Calculated properties

At the DFT-r2SCAN level, cubic Al$_4$ZnMgO$_8$ [F$\bar{4}$3m, no. 216] (remark: doubtful: it includes the strain energy of another functional's geometry) shows an excess enthalpy over a mechanical mixture of Fd$\bar{3}$m ZnAl$_2$O$_4$ and Fd$\bar{3}$m MgAl$_2$O$_4$ of -1.468 meV/atom.